DFT results

Q: What does r2SCAN+rVV10 give for the reaction Sn* + 4 F* + 2 PMe3(g) → Sn vacancy + SnF4(PMe3)2(g) at a top Sn atom (originally bonded to 5 O and 1 F) on fluorinated rutile SnO$_{2}$(110) (9.3 F/nm²) (1.29 nm² cell) (remark: not checked against measurements; sensitive to the slab's thickness)?
A: The overall reaction energy per removed atom is 3.20 eV.